First-principles data

formula  system  functional  remark  adsorption energy before reaction (negative if bound) [eV]  energy change on going from the separated reactants to the separated products [eV]  reaction energy ΔE, separated reactants → adsorbed products (before desorption) [eV]  energy needed to release the adsorbed product into the gas phase [eV]
alpha-cristobalite SiO2 (101) surface, single silanol coverage 4.9 /nm²  reaction O-ZnMe* + H → O-Zn(CH2)* + H2 (hydrogen abstraction by a radical; following O-H* + ZnMe2 → O-ZnMe* + CH4; the grafted Zn is bonded to one O of the surface), 1.63 nm² cell  r²SCAN+rVV10  not checked against measurements  -0.09  -0.16  -0.25  0.09